{"formula": "Co₃O₄(100) with a ThOS(001) overlayer", "xc": "r²SCAN+rVV10", "work of separation per unit area [J/m2]": 2.49, "shortest distance across the interface [Å]": 2.21, "interface dipole (ID) [eV]": -0.12}